Simulation summary

Mg3Y2O6 (R3m, no. 160) by DFT-HSE06 -> formation energy -3.08 eV per atom